First-principles data

Within DFT (PBEsol), NbTa₂ (P3̄m1) is found to have a density of 14.28 g/cm³, a mean distance to the nearest neighbour of 2.822 Å, a lattice constant a of 4.638 Å, a lattice constant c of 2.838 Å and a mean distance from the Ta site to its 8 nearest neighbours of 2.847 Å.